DFT results

the breaking of the Si-N bond by H$_2$F$_3$⁻(aq) in SiN_x modeled as the cluster Si(NH$_2$)$_2$(OH)-N(SiH$_3$)$_2$ (3 further explicit waters, etchant at 1 mol/L, associative path) was studied in PBE0-D3(BJ)/SMD//B3LYP-D4 (remark: this method missed its lab check; probably overstates the barrier, as another protonated group would leave first; ωB97M-V's Si-N barriers are far below those from measured etch rates), where its Gibbs energy barrier at 25 °C (largest rise from the reactants or any minimum reached first) equals 76.9 kJ/mol and its log10 of the Eyring rate per bond in s⁻¹ (25 °C, 1 mol/L of etchant) equals -0.7. A gain peak (mostly the Si-O stretch of O bonded to Hf and Si) in the infrared difference spectrum (after less before, reacting groups only, field normal to the surface, 20 cm-1 line width) of the step O-H* + Hf(MeCp)2Me(OMe) → O-Hf(MeCp)Me(OMe)* + MeCpH on (101) surface of α-cristobalite SiO$_2$ with 4.9 Q³ silanols/nm² (1.6 nm² cell) was studied in r²SCAN+rVV10 (remark: such values missed their lab check in r2SCAN+rVV10; the product may have lower forms), where its harmonic wavenumber equals 1067 cm-1. Within HSE06 hybrid DFT, an O vacancy in amorphous Sn-Zn oxide (Sn:Zn = 1:2) (mean over 4 sites with 2 Sn + 2 Zn around the O site, Fermi level at the conduction band minimum, against ½O2) (remark: a learned potential made the glass; not checked against measurements) is found to have a formation energy (charge +2) of 2.99 eV. Within r2SCAN meta-GGA, an H atom (neighbours Ga at 1.63 Å (which has 2 O), In at 2.14 Å (5 O), In at 2.43 Å (5 O); nearest O at 2.57 and 2.63 Å) at an O vacancy holding one H (charge 0; as H on metal; the missing O was bonded to 3 In and 1 Ga; nearest metals Ga at 1.7 Å, In at 2.2 Å, In at 2.7 Å, In at 2.8 Å and Ga at 3.5 Å) in indium gallium oxide (amorphous, 1 In per 1 Ga) (remark: a learned potential made the glass; this form is never the stable one in HSE06) is found to have a net s spin on the atom (in its PAW sphere) of 0.034 electrons. Within harmonic transition-state theory on RPBE//rev-vdW-DF2, the reaction MoO2Cl2* → MoOCl2* + O* on Mo(321) precovered with 12.6 NH per nm² (1.11 nm² cell) (remark: the barrier may be far too high, as the path may not begin at the reactant's lowest pose; the layer rearranges into a higher form than its reference, and a lower one may exist; the barrier may be far too high, as the top wasn't joined to the reactant; no saddle, as the path falls straight to the products; may be too fast, as any rise to the separated fragments isn't counted) is found to have a log10 of the reaction probability per collision from the gas (300 °C, if the layer doesn't block it) of 0.0. Within ωB97M-V//ωB97X-D3(BJ), the gas-phase dissociation ScCl2(OtBu)⁺ → ScCl(OtBu)⁺ + Cl (remark: not checked against measurements) is found to have a dissociation energy at 0 K of 1.87 eV. Within rev-vdW-DF2, atomic H on Al–Co-terminated CoAl(110) in the presence of 7.7 adsorbed CH$_3$ per nm² (0.91 nm² cell) is found to have a net Bader charge on the adsorbate of -0.47 e, a work function change on adsorption of -0.06 eV and a highest harmonic wavenumber of the adsorbate of 1236 cm-1. Within r²SCAN ΔSCF on r²SCAN+rVV10 geometries, a C atom (in C12H15Ru; bonded to H and 2 C; one of 3 alike) of reacted (benzene)(1,3-cyclohexadiene)ruthenium (turned into C12H15Ru (with H from the slab, on Si)) on H/Si$_{0.5}$Ge$_{0.5}$(100)-(2×1) with two H per dimer, one on each atom (coverage 0.82 per nm²) (remark: not checked against measurements; one random arrangement of the alloy; other products may be lower; less sure, as electrons probably drifted into a level that the hole pulls down) is found to have a core-level C 1s binding-energy shift (relative to C bonded to H, 2 C and Ru in gaseous Ru(C6H6)(chd), a mean over 6 such atoms) of -0.86 eV and a final-state (screening) part of the C 1s shift (relative to C bonded to H, 2 C and Ru in gaseous Ru(C6H6)(chd), a mean over 6 such atoms) of -1.49 eV. Within DD-PBE0 on HSE06 geometries, the complex formed by a substitutional germanium impurity at the silicon site and a substitutional germanium impurity at the silicon site in β-Si$_3$N$_4$ (charge -1, spin 1/2, about C1 symmetry, nucleus: Ge with 4 N at 1.87 to 1.93 Å, part of the defect and with the most spin) (remark: this charge is never the stable one; the sign means little, as η is near 1) is found to have a quadrupole coupling eQVzz/h of ⁷³Ge of 25.3 MHz. Within detailed balance with unit sticking on rev-vdW-DF2, Al(acac)I2 on the Al-terminated NiAl(100) slab (acac: acetylacetonate) (remark: this method missed its lab check on binding energies) is found to have a log10 of the desorption rate constant in s⁻¹ (200 °C) of -20.3, a log10 of the desorption rate constant in s⁻¹ (300 °C) of -13.4 and a log10 of the desorption rate constant in s⁻¹ (400 °C) of -8.6. Within optB88-vdW//rev-vdW-DF2, the elementary step *CH$_3$CCH → *CH$_2$CCH + *H on the Si/Ti-terminated (131) facet of TiSi$_2$ (C54 structure, a < b < c) (remark: the same calculation in rev-vdW-DF2 missed its lab check) is found to have an activation barrier from the adsorbed reactant of 0.83 eV and an energy of the transition state relative to the gas-phase reactant of -1.92 eV. Cd on Si's site in 4H-SiC (P63mc) (4H polytype, charge 0, spin 1, on the hexagonal site of Si, about Cs symmetry, nucleus: Si with 4 C at 1.83 to 1.90 Å, 1.83 Å from the atom with the most spin, mean of 2 alike) was studied in DD-PBE0 on HSE06 geometries, where its net spin on the atom (in its Voronoi cell) equals 0.001 electrons. Y on Hf's site next to interstitial H in monoclinic HfO2 (P21/c) (net spin 1 μB at charge -1 and 0 μB at charge -2, in a metastable form at charge -1) was studied in HSE06 + one-dimensional multiphonon theory (remark: one charge is never the lowest (negative U); the pair isn't bound at some charges; the host also self-traps holes; from an extrapolated curve; other routes probably dominate; depends on where the coupling is taken; such values missed their lab check badly, and real capture can be far faster), where its direct multiphonon capture cross-section at 300 K (hole capture at charge -2) equals 3.2e-16 cm², its direct multiphonon capture cross-section at 150 K (hole capture at charge -2) equals 1.9e-16 cm², its direct multiphonon capture cross-section at 450 K (hole capture at charge -2) equals 7.7e-16 cm², its direct multiphonon capture coefficient at 300 K (hole capture at charge -2) equals 2.1e-09 cm³/s and its activation energy of the capture cross-section near 300 K (hole capture at charge -2) equals 0.04 eV. Within HISS, interstitial O near the interface of SiO2 on Si(110) (0.3 Å into the amorphous SiO2 from interface 1, bonded to 2 Si at charge 0, Fermi level at the VBM of Si, against O2 molecules) (remark: one site in one model; the defect moves or rebonds away from this site; not checked against measurements) is found to have a formation energy (charge 0) of -3.67 eV. Y on C's site in C (Fd-3m) (net spin 1 μB at charge 0 and 0 μB at charge -1) was studied in HSE06 hybrid DFT, where its transition level above valence band (0/-1) equals 2.37 eV and its transition level below conduction band (0/-1) equals 2.93 eV. the gas-phase ligand exchange TaHBr4 + SiH4 → TaH2Br3 + SiH3Br was studied in transition-state theory with Eckart tunneling on ωB97M-V//ωB97X-D3(BJ) (remark: not checked against measurements), where its log10 of the rate constant in cm³ molecule⁻¹ s⁻¹ (100 °C, high-pressure limit) equals -25.4, its log10 of the rate constant in cm³ molecule⁻¹ s⁻¹ (200 °C, high-pressure limit) equals -22.9, its log10 of the rate constant in cm³ molecule⁻¹ s⁻¹ (300 °C, high-pressure limit) equals -21.3 and its log10 of the rate constant in cm³ molecule⁻¹ s⁻¹ (400 °C, high-pressure limit) equals -20.1.